Calculated properties

Sr2Fe2OSe2F2 [I4/mmm], at 12 GPa / PBEsol / lowest optical phonon at the zone centre (negative if imaginary) 107.5 cm⁻¹